| formula | symmetry | case | functional | result |
|---|---|---|---|---|
| Ti3Te2 | I4/mmm | neutral Te vacancy, 45-atom cell | HSE06+D3(BJ) | electronic density of states near the Fermi level (within about 0.4 eV) 0.559 states/eV per atom |
| A15 Ta₃Sn | - | Cd_Sn defect, on 1 of 8 sublattice sites | PET-MAD-S 1.6 (machine-learned potential) | energy of substitution 1.58 eV |